Formula	Symmetry	Case	Functional	Remark	Result
reaction SiH3N(CH3)2* → N(CH3)2* + SiH3* on Ni-terminated δ-Ni2Si(100) (axes b < a < c) precovered with 5.7 CO per nm²	-	A = 1.05 nm²	harmonic transition-state theory on RPBE//rev-vdW-DF2	the layer rearranges into a higher form than its reference, and a lower one may exist; an adsorbed state may be short-lived; it may split as it lands; only an estimate, as no saddle converged; may be too fast, as any rise to the separated fragments isn't counted	log10 of the forward rate coefficient in s⁻¹ at 200 °C -4.8; log10 of the forward rate coefficient in s⁻¹ at 300 °C -1.8; log10 of the forward rate coefficient in s⁻¹ at 400 °C 0.2
gallium mononitride	P63mc, hexagonal	periodically ordered alloy containing 1 Sc_Ga per 4 Ga lattice sites, B4 (wurtzite) lattice, electrically neutral P3m1 cell of Ga3ScN4, layered ordering with all-Sc (0001) planes, [-12-10] shear deformation on (10-10), all other stresses held at zero	DFT (PBEsol)	not checked against measurements; a metastable form, as the cell has a lower one with no load; earlier instabilities weren't tested	theoretical shear strength at the first true-stress peak 12.8 GPa; shear strain (engineering) at peak stress 22.5 %; change in ideal shear strength relative to the pure host -33.4 %
amorphous InGaZnO4 with 6.9 OH/nm²	-	band of the rock of CH3 bonded to Sn (the lower in wavenumber of 2 such; 3 modes per cell) at the reacting site before the step O-SnMe3* + H2O → O-SnMe2(OH)* + CH4 (earlier: SnMe4 binds at O-H and loses Me as CH4), simulation cell of 1.2 nm²	DFT (PBEsol)	not checked against measurements; one small patch, and a learned potential made the glass; rough, from few k-points	IR intensity per cell summed over both in-plane directions 54 km/mol
SiC	P63mc	interstitial Li at the C core of the basal 30° Shockley partial, 4H polytype, Burgers vector 1/3⟨1-100⟩, line along ⟨11-20⟩, glide plane (0001), core structure: glide set, with its core atoms paired along the line, one defect per 12.3 Å of line	HSE06 on r2SCAN geometries	the same calculation in r2SCAN missed its lab check in Si	Eb to the dislocation (q = +1, Eb > 0 attractive) 0.50 eV
conversion of adsorbed CH3CH2I to adsorbed CH3CHI plus adsorbed hydrogen on Ir(111) covered beforehand by 1.9 hfac per nm²	-	1.61 nm² cell, hfac: hexafluoroacetylacetonate	rev-vdW-DF2	this method missed its lab check on clean surfaces' barriers	activation energy from the adsorbed reactant 0.76 eV; reverse reaction barrier with respect to separately adsorbed products 0.60 eV
Ga vacancy (V_Ga) near the heterojunction of pseudomorphic Al0.25Ga0.75N with GaN(0001)	-	3.5 Å into Al0.25Ga0.75N from interface 2, N-face GaN (000-1) / Al0.25Ga0.75N, 4-fold N coordination	TASK	one site in one model; the same calculation in HSE06 missed its lab check	E(0/-1) − EV, with EV of GaN 0.81 eV; E(-1/-2) − EV, with EV of GaN 1.19 eV; E(-2/-3) − EV, with EV of GaN 1.61 eV
bilayer of MoSiGeN4 (N-Si-N-Mo-N-Ge-N from the bottom) on MoSi2N4 in AbBcBbA CbBaBbC stacking	-	site order bottom to top, uppercase = anion, coherently strained layers	r2SCAN+rVV10	not checked against measurements	energy relative to the AbBcBbA BaAcAaB stacking 43.90 meV per unit cell; spacing of the atomic planes bounding the van der Waals gap 3.125 Å; potential step (top vacuum minus bottom vacuum) -581.7 mV; interlayer shear mode frequency in the rigid-layer approximation 9.3 1/cm; layer-breathing phonon frequency with the layers treated as rigid 30.0 1/cm; bottom-to-top interlayer electron transfer Δn 0.00 ×10¹² cm⁻²
cubic ZnS (F-43m) with Al on 3.12% of the Zn sites (8.0×10²⁰ cm⁻³)	-	periodic array of neutral dopants, at the undoped r2SCAN lattice, site symmetry -43m	r2SCAN meta-GGA	not checked against measurements	mean Al nearest-neighbour bond length 2.277 Å; distance of Al from the ideal lattice position 0.00 Å; mean radius R1 of the replaced atom's first coordination shell in the dopant-free host 2.334 Å